First-principles data

amorphous In-Ga oxide (In:Ga = 1:5), O atom (bonded to 2 In and 1 Ga; 3.21 Å from the defect) at interstitial H (charge +1; as a hydroxyl; nearest metals Ga at 2.5 Å, In at 2.6 Å, Ga at 2.6 Å, In at 2.6 Å and Ga at 2.7 Å) by HSE06 on r2SCAN geometries (remark: such values missed their lab check; a learned potential made the glass) => nuclear quadrupole coupling constant C_Q of ¹⁷O 5.87 MHz
a-In-Ga-O (cation ratio In:Ga = 1:1), O atom (bonded to 3 Ga; 3.45 Å from the defect) at an O vacancy (charge +2; the missing O was bonded to 1 In and 2 Ga; nearest metals In at 2.2 Å, Ga at 2.4 Å, Ga at 2.8 Å, In at 2.9 Å and In at 3.4 Å) by HSE06 on r2SCAN geometries (remark: such values missed their lab check; a learned potential made the glass; includes a lasting rearrangement of the glass) => nuclear quadrupole coupling constant C_Q of ¹⁷O 4.68 MHz
a-Ga-Zn-O (cation ratio Ga:Zn = 2:1), O atom (bonded to 1 Ga and 3 Zn; 3.20 Å from the defect) at interstitial H (charge +1; as a hydroxyl; nearest metals Zn at 2.4 Å, Zn at 2.5 Å, Ga at 2.6 Å, Zn at 2.7 Å and Ga at 3.0 Å) by DFT-r2SCAN (remark: such values missed their lab check; a learned potential made the glass; includes a lasting rearrangement of the glass; the sign means little, as η is near 1) => nuclear quadrupole coupling constant C_Q of ¹⁷O 2.68 MHz, η (EFG) 0.98
a-In-Ga-O (cation ratio In:Ga = 2:1), O atom (bonded to 1 In and 3 Ga at 1.89 to 2.16 Å), defect-free, quenched sample 4 by DFT-r2SCAN (remark: such values missed their lab check; a learned potential made the glass) => nuclear quadrupole coupling constant C_Q of ¹⁷O 2.68 MHz, η (EFG) 0.47
amorphous In-Ga-Zn oxide (In:Ga:Zn = 1:3:6), O atom (bonded to 2 Ga and 2 Zn; 3.24 Å from the defect) at an O vacancy holding two H (charge +2; as one H on metal and a hydroxyl; the missing O was bonded to 4 Zn; nearest metals Zn at 1.8 Å, Zn at 2.1 Å, Zn at 2.7 Å, Zn at 2.9 Å and Ga at 3.5 Å) by HSE06 on r2SCAN geometries (remark: such values missed their lab check; a learned potential made the glass) => nuclear quadrupole coupling constant C_Q of ¹⁷O 3.44 MHz
a-In–Ga–Zn–O with cation ratio In:Ga:Zn = 3:1:1, O atom (bonded to 2 In and 1 Ga; 3.66 Å from the defect) at an O vacancy (charge +2; the missing O was bonded to 2 In and 1 Ga; nearest metals Ga at 2.1 Å, In at 2.2 Å, In at 2.3 Å, In at 3.1 Å and Zn at 3.4 Å) by LAK on r2SCAN geometries (remark: such values missed their lab check; a learned potential made the glass) => nuclear quadrupole coupling constant C_Q of ¹⁷O 5.93 MHz
a-In–Ga–Zn–O with cation ratio In:Ga:Zn = 1:4:1, O atom (bonded to 3 Ga; 1.99 Å from the defect) at an O vacancy holding one H (charge -1; as H on metal; the missing O was bonded to 1 In and 3 Ga; nearest metals Ga at 1.8 Å, Ga at 2.0 Å, In at 2.5 Å, Ga at 2.5 Å and Ga at 3.1 Å) by LAK on r2SCAN geometries (remark: such values missed their lab check; a learned potential made the glass; metals trap two of the electrons, and in HSE06 such forms are almost never as stable as charge +1) => nuclear quadrupole coupling constant C_Q of ¹⁷O 4.81 MHz
a-In–Ga–Zn–O with cation ratio In:Ga:Zn = 3:2:1, O atom (of a hydroxyl; neighbours Ga at 1.96 Å (which has 4 O), In at 2.17 Å (6 O); H at 0.973 Å; 0.97 Å from the defect) at interstitial H (charge -1; as a hydroxyl; nearest metals Ga at 2.5 Å, In at 2.6 Å, Zn at 2.6 Å, Zn at 3.0 Å and In at 3.1 Å) by HSE06 on r2SCAN geometries (remark: such values missed their lab check; a learned potential made the glass; it may ionize in a larger cell; metals trap two of the electrons, and in HSE06 such forms are almost never as stable as charge +1; includes a lasting rearrangement of the glass) => nuclear quadrupole coupling constant C_Q of ¹⁷O -6.23 MHz, η (EFG) 0.64